PBE0-D3(BJ)//ωB97X-D3(BJ) gives the reactant complex for gas-phase oxidative addition of SiH2Cl2 to Pt(CH3)2 to give Pt(SiH2Cl)(CH3)2Cl (singlet) (remark: not checked against measurements) an enthalpy minus the summed enthalpies of the isolated reactants, all at 298 K of -103.5 kJ mol⁻¹.